Simulation summary

compound  space group  system  method  remark  result
InGa5N4As2  Cm  +3% uniaxial strain along [010]  PBEsol  doubtful  N(E) within ~0.4 eV of EF 0.030 states/eV per atom
IrTe2  Pa-3  -  PBEsol  -  N(E) within ~0.4 eV of EF 0.656 states/eV per atom
WTiO4  No. 31  -1% biaxial strain in the (001) plane  r²SCAN  -  N(E) within ~0.4 eV of EF 0.396 states/eV per atom; energy relative to the unstrained structure 2.180 meV atom⁻¹; mean biaxial stress (tension positive) -3.015 GPa
TiMoAl2  No. 38  -  LDA (VWN)  -  N(E) within ~0.4 eV of EF 0.777 states/eV per atom